Crystal & Space group & System & Method & Shortest Mn–O bond length, q = +4 [angstrom] & Shortest Mn–O bond length, q = +3 [angstrom] & Shortest Mn–O bond length, q = +2 [angstrom] & Shortest Mn–O bond length, q = +1 [angstrom] & Shortest Mn–O bond length, q = 0 [angstrom] & Shortest Mn–O bond length, q = -3 [angstrom] \\
\hline
ZrSiO4 & I41/amd & interstitial Mn & DFT-HSE06 & 1.84 & 1.83 & 1.97 & 2.00 & 2.02 & 2.00 \\